## Ni4CaSi2 [I4/mcm], (101) slab, 12.7 Å film
r2SCAN results
average distance from each atom to its closest neighbor: 2.380 Å
separation of the film's two opposite outermost atomic planes: 12.08 Å
shortest interatomic contact: 2.271 Å

## NiIr2Ge4, (001)-oriented film, about 11 Å thick (on the ordered crystal's own axes), with Ru for the outermost Ir
r2SCAN results
electron work function: 4.4 eV